DFT results

r²SCAN run on Ca2Mg3Ag2 in C2/m finished: volume = 24.7 Å^3/atom